{"compound": "Y4AgGa", "space_group": "P4/mmm", "method": "hybrid DFT (HSE06)", "density of states within about 0.2 eV of the Fermi level [states/eV per atom]": 0.979}
{"compound": "Ti-Pt compound TiPt8", "space_group": "I4/mmm", "method": "hybrid DFT (HSE06)", "density of states within about 0.2 eV of the Fermi level [states/eV per atom]": 0.730}
{"compound": "Cu2HgSnSTe3", "space_group": "Cm", "system": "pressurized to 3 GPa", "method": "SG4", "density of states within about 0.2 eV of the Fermi level [states/eV per atom]": 0.064}
{"compound": "Ag-Cu-Ga compound AgCuGa", "space_group": "P-6m2", "method": "DFT (LDA)", "density of states within about 0.2 eV of the Fermi level [states/eV per atom]": 0.277, "mean Fermi velocity [10⁵ m/s]": 9.525}
{"compound": "Mg2ZrN2", "space_group": "P-3m1", "system": "-2% uniaxial strain along [0001]", "method": "hybrid DFT (HSE06)", "density of states within about 0.2 eV of the Fermi level [states/eV per atom]": 0.165, "energy relative to the unstrained cell [meV/atom]": 4.174, "uniaxial stress, positive in tension [GPa]": -4.922}
{"compound": "titanium rhodium platinum silicide (Ti2RhPtSi2)", "space_group": "P-6m2", "method": "hybrid DFT (HSE06)", "density of states within about 0.2 eV of the Fermi level [states/eV per atom]": 0.458, "shear modulus (Hill average) [GPa]": 63.36, "Young's modulus (Hill average) [GPa]": 172.2, "elastic constant C11 [GPa]": 368.4, "elastic constant C12 [GPa]": 169.1, "elastic constant C13 [GPa]": 146.4}
{"compound": "niobium digermanide", "space_group": "I4/mmm", "system": "same cell size and shape as VGe2", "method": "DFT (LDA)", "density of states within about 0.2 eV of the Fermi level [states/eV per atom]": 0.289, "mean Fermi velocity [10⁵ m/s]": 7.174}
{"compound": "VAg", "space_group": "Pmma", "method": "vdW-DF", "density of states within about 0.2 eV of the Fermi level [states/eV per atom]": 1.120, "mean Fermi velocity [10⁵ m/s]": 2.757}